crystal & case & method & remark & result \\
\hline
α-cristobalite SiO$_{2}$(101) with 4.9 single Si-OH groups per nm² & reaction O-H* + Ni(EtCp)2 → O-Ni(EtCp)* + EtCpH (first ligand exchange), in-plane supercell area 1.63 nm² & r²SCAN+rVV10 & not checked against measurements & adsorption energy prior to reaction, negative for binding -0.84 eV; E$_{rxn}$ (separated products vs. separated reactants) 0.33 eV; ΔE$_{rxn}$ from the separated reactants to the separated products, at the most favourable site found 0.23 eV; reaction energy from separated reactants to adsorbed products, before desorption -0.45 eV; desorption energy of the gas-phase product 0.78 eV \\
Si(110) with a single hydrogen atom chemisorbed on each first-layer silicon atom & etch step (*Si)(*SiH)2SiI + HI(g) → (*Si)(*SiH)SiI2 + *SiH2 (HI breaking the Si-Si chain bond), A$_{cell}$ = 1.25 nm² & HSE06-D3(BJ)//r²SCAN+rVV10 with a CCSD(T) cluster correction & not checked against measurements & pre-reaction adsorption energy (negative = favorable) -0.23 eV; ΔE (separated reactants → product) 1.83 eV \\
dimerized Ge(100)-(2×1) with one terminal Ge-Br bond per dimer atom & etch step (*Ge)2(*GeBr)GeBr + H2O(g) → (*Ge)2(*GeBr)Ge(OH) + HBr(g) (H2O replacing Br), A$_{cell}$ = 1.28 nm² & RPBE//r²SCAN+rVV10 & not checked against measurements & pre-reaction adsorption energy (negative = favorable) 0.17 eV; energy of reaction for infinitely separated reactants and products 0.54 eV; reaction energy from separated reactants to adsorbed products 0.52 eV; desorption energy E$_{des}$ of the volatile product 0.02 eV \\
aminated monoclinic HfO2(001), with 3.8 bridging NH2 and 3.8 bridging OH per nm² & reaction N-H* + AlMe3 → N-AlMe2* + CH4 (first ligand exchange), 1.06 nm² cell & r²SCAN+rVV10 & not checked against measurements & adsorption energy prior to reaction (negative values indicate binding) -1.64 eV; energy of reaction ΔE$_{r}$ (reactants and products both separated) -2.17 eV; energy of the separated products relative to the separated reactants for the best site identified -2.31 eV; reaction energy from isolated reactants to adsorbed products (before desorption) -2.43 eV; E$_{des}$ of the gas-phase product 0.26 eV \\